1. Si substituting for Cu at the Σ5 (310)[001] symmetric tilt grain boundary in fcc Cu, one Si atom per 0.20 nm² of boundary, pulled along its normal at 0 K with the lateral lattice held, 40-site bicrystal 3.6 Å across at its narrowest with boundaries 12 Å apart, strain counted from the clean bicrystal's length, tension positive: DFT (PBEsol) normal stress (at 14.25% strain) 18.4 GPa
2. Σ11 (332)[1-10] symmetric tilt grain boundary in bcc Mo, loaded normal to the GB at 0 K, lateral dimensions fixed, 38-site bicrystal, minimum width 4.5 Å, GB spacing 13 Å, 450 eV cutoff, strain relative to the clean bicrystal length, tension positive: DFT (r2SCAN) normal stress (at 0% strain) -0.4 GPa, normal stress (at 3% strain) 9.2 GPa, normal stress (at 6% strain) 16.7 GPa, normal stress (at 9% strain) 22.4 GPa, normal stress (at 12% strain) 26.1 GPa, normal stress (at 13.5% strain) 27.1 GPa
3. [12̄10] symmetric tilt grain boundary with (101̄5) boundary plane in hcp Ru, loaded normal to the GB at 0 K, lateral dimensions fixed, 60-site bicrystal, minimum width 2.7 Å, GB spacing 12 Å, 450 eV cutoff, strain relative to the clean bicrystal length, tension positive: DFT (r2SCAN) normal stress (at 0% strain) 0.0 GPa, normal stress (at 3% strain) 13.1 GPa, normal stress (at 6% strain) 22.8 GPa, normal stress (at 9% strain) 28.6 GPa, normal stress (at 9.75% strain) 29.3 GPa
4. perfect body-centred cubic W, uniaxial tensile strain perpendicular to (112) at 0 K, no Poisson contraction or shear, minimal cell precluding slip, positive in tension: RPBE normal stress (at 18% strain) 42.1 GPa, normal stress (at 21% strain) 44.0 GPa, normal stress (at 24% strain) 45.3 GPa, normal stress (at 27% strain) 46.1 GPa, normal stress (at 30% strain) 46.5 GPa, normal stress (at 33% strain) 46.7 GPa